r²SCAN+rVV10 run on Tl2Pb3ZrSe6 (C2/m) finished: field gradient Vzz (Tl) = 3.53 ×10²¹ V/m², field gradient's asymmetry (Tl) = 0.32, field gradient Vzz (Zr) = 3.72 ×10²¹ V/m², field gradient's asymmetry (Zr) = 0.10, quadrupole coupling size (Zr) = 15.8 MHz, highest NQR line (Zr) = 4.73 MHz
r²SCAN+rVV10 run on NaOsH2Br8 (C2/m) finished: Neel temperature = 59 K, mean field temperature = 110 K, Curie Weiss temperature = -139 K, magnon bandwidth = 21 meV, fastest magnon speed = 17 km/s, slowest magnon speed = 4.3 km/s
r²SCAN shifted to the HSE06 gap run on BaTiSi2O7 (C2) finished: onset of direct absorption at 1 per μm = 4.43 eV, theoretical onset above band gap = 0.16 eV, onset of direct absorption at 10 per μm = 4.75 eV, direct absorption at 589 nm = 0.00 per μm, efficiency of an ideal solar cell 0.5 μm thick by direct absorption = 0.0 %
r²SCAN+rVV10 run on La2MgBi (P4/mmm) finished: plasma frequency = 2.56 eV, rms Fermi velocity = 6.06 ×10⁵ m/s, resistivity times mean free path = 49.2 ×10⁻¹⁶ Ω m², lowest plasma frequency = 2.00 eV, highest plasma frequency = 3.43 eV, resistivity times mean free path along best axis = 28.0 ×10⁻¹⁶ Ω m²
r2SCAN meta-GGA run on Pt5AlSi (P4/mmm) finished: permittivity at 633 nm (ε1) = -2.9, permittivity at 633 nm (ε2) = 29
r²SCAN+rVV10 run on Na3SrEu2Sb3 (Amm2) finished: mean Bader basin volume (Na) = 10.2 Å³, mean Bader basin volume (Sr) = 22.7 Å³, mean Bader basin volume (Eu) = 25.4 Å³, mean Bader basin volume (Sb) = 57.0 Å³
HSE06 hybrid DFT run on DyAgSe2 (I41md) (remark: 4f levels left out) finished: theoretical band gap = 1.43 eV
r2SCAN meta-GGA run on Zr3Ni3PdAs4 (Pm) finished: resistivity times mean free path along worst axis = 164 ×10⁻¹⁶ Ω m²
r²SCAN+U run on PbCd2CoF8 (P2/m) finished: theoretical least direct gap = 3.67 eV, theoretical band gap with spin-orbit coupling = 3.56 eV
r²SCAN+rVV10 run on YPuBr6 (C2) finished: electrons per atom (filled shells, Y 4d) = 1.6, electrons per atom (filled shells, Pu 6d) = 1.9, electrons per atom (filled shells, Pu 5f) = 5.3, band centre from the valence band top (filled shells, Pu 5f) = -0.56 eV, electrons per atom (filled shells, Br 4p) = 5.3, band centre from the valence band top (filled shells, Br 4p) = -2.79 eV
r2SCAN meta-GGA run on Fe2HfGe (Fm-3m) finished: energy above hull = 275 meV/atom, cohesive energy = 5.04 eV/atom, density = 11.51 g/cm³, formation energy with spin-orbit coupling = -0.148 eV/atom
r2SCAN meta-GGA run on Co2Ir3Pt2 (Cmmm) finished: mean Bader basin volume (Co) = 9.7 Å³, mean Bader basin volume (Ir) = 14.7 Å³, mean Bader basin volume (Pt) = 16.8 Å³
r2SCAN meta-GGA run on Ti3Ni4Bi4 (I-42m) finished: electron mass (in the ab plane) = 1.7 m_e, electron mass (along c) = 0.63 m_e
r2SCAN meta-GGA run on Ni4CoFeS8 (F-43m) finished: states at the Fermi level per eV per atom of its element (Ni 3d) = 0.39, states at the Fermi level per eV per atom of its element (Co 3d) = 1.29, states at the Fermi level per eV per atom of its element (Fe 3d) = 1.17, states at the Fermi level per eV per atom of its element (S 3p) = 0.46
r2SCAN meta-GGA run on Ti4Sb (Imma) finished: formation energy = -0.29 eV/atom
r²SCAN+rVV10 run on Rh2Te2IBr (Cm) finished: quadrupole coupling size (Br) = 66.2 MHz, highest NQR line (Br) = 33.6 MHz
r2SCAN meta-GGA run on VNi9Si2 (P4/mmm) finished: unscreened plasma energy of free electrons = 2.07 eV, least unscreened plasma energy over polarisations = 1.30 eV, lowest plasmon = 19.48 eV, plasmonic quality −ε1/ε2 at 633 nm = 0.29, sunlight absorbed by an opaque piece = 34 %, daylight through a 10 nm film = 14 %
r2SCAN meta-GGA run on TaNi4Pt (F-43m) finished: states at the Fermi level per eV per atom of its element (Ta 5d) = 0.40, states at the Fermi level per eV per atom of its element (Ni 3d) = 0.57, states at the Fermi level per eV per atom of its element (Pt 5d) = 0.23
r2SCAN meta-GGA run on Ca3Pd8Pt (R-3m) finished: states at Fermi level with spin-orbit coupling = 0.67 per eV per atom
r²SCAN+rVV10 run on Zr2TaSe6 (C2/m) finished: wavelength (dip in reflectance) = 400 nm, reflectance (dip in reflectance) = 19 %
r²SCAN+rVV10 run on CsAgTcCl6 (P-31c) finished: electron density of states mass = 11 m_e, effective density of conduction states at 300 K = 9.1e+20 per cm³, distance to the next conduction band of its spin = 0.00 eV, hole density of states mass = 23 m_e, effective density of valence states at 300 K = 2.8e+21 per cm³, distance to the next valence band of its spin = 0.00 eV
r2SCAN meta-GGA run on MgAu2 (Cmcm) finished: states at the Fermi level per eV per atom of its element (Au 5d) = 0.056
r²SCAN+rVV10 run on Ca2In2Bi3 (C2/m) finished: band centre from the Fermi level (filled shells, Bi 6p) = -2.05 eV
r²SCAN+U run on K4PaPu3O12 (Im-3m) finished: mean Bader basin volume (K) = 18.3 Å³, mean Bader basin volume (Pa) = 15.4 Å³, mean Bader basin volume (Pu) = 14.7 Å³, mean Bader basin volume (O) = 15.2 Å³
r2SCAN meta-GGA run on Y2Ni4IrGe3 (P-4m2), 193Ir Mössbauer spectrum finished: isomer shift against Ir metal (Ir) = 0.80 mm/s
r²SCAN+U run on β-VO(SO4) (Pnma) finished: elastic constant (C11) = 129 GPa, elastic constant (C12) = 37.1 GPa, elastic constant (C13) = 34.1 GPa, elastic constant (C22) = 287 GPa, elastic constant (C23) = 20.3 GPa, elastic constant (C33) = 63.0 GPa
r2SCAN meta-GGA run on Zr5Si2As (I4/mcm) finished: mean Bader basin volume (Zr) = 16.8 Å³, mean Bader basin volume (Si) = 21.6 Å³, mean Bader basin volume (As) = 25.9 Å³
r2SCAN meta-GGA run on Ba3In2Sn9 (Immm) finished: reflectance (450 nm) = 61 %, reflectance (550 nm) = 63 %, reflectance (633 nm) = 67 %, reflectance (650 nm) = 67 %
r2SCAN meta-GGA run on Mg4Au5Bi (P4/mmm) finished: width of hyperbolic range = 0.00 eV, mean interband ε2 from 800 to 2500 nm = 66
r²SCAN+rVV10 shifted to the HSE06 gap run on RbAgPu2Br8 (P2/m) finished: refractive index at long wavelengths = 1.82, electronic permittivity = 3.31, refractive index at 589 nm = 1.86, birefringence at long wavelengths = 0.111, birefringence at 589 nm = 0.130, Abbe number = 28
r2SCAN meta-GGA run on LaPd2Au (P4/mmm) finished: electrons per atom (filled shells, La 5d) = 2.2, band centre from the Fermi level (filled shells, La 5d) = -3.89 eV, electrons per atom (filled shells, La 4f) = 0.2, band centre from the Fermi level (filled shells, La 4f) = -3.38 eV, electrons per atom (filled shells, Pd 4d) = 9.3, band centre from the Fermi level (filled shells, Pd 4d) = -3.50 eV
r2SCAN meta-GGA run on Mg2Ni3Zn (P63/mmc) finished: elastic constant (C11) = 192 GPa, elastic constant (C12) = 90.3 GPa, elastic constant (C13) = 83.5 GPa, elastic constant (C33) = 203 GPa, elastic constant (C44) = 45.3 GPa